rev-vdW-DF2 predicts that a Vac_Ta^0 center in Rh2V3Ta3 (R32, No. 155) (vs. pure elements, 32 atoms/cell) (remark: doubtful: it includes the strain energy of another functional's geometry) has an energy of formation of 3.51 eV.

DFT-HSE06 gives a Lu_Sc center in Rh9HfSc2 (P4/mmm, No. 123) (substituted fraction x = 1/8) an energy of substitution of 0.40 eV.

BEEF-vdW predicts that Ni2Zr3HfGe2Si2 (Cm, No. 8) (remark: doubtful: it includes the strain energy of another functional's geometry) has a formation enthalpy of -0.82 eV/atom.

DFT-PBEsol gives a V_Cr^0 center (12-fold site) in Cr2Mo (P63/mmc, No. 194) (36-atom simulation cell, Cr-rich chemical potentials) an energy of formation of 2.03 eV.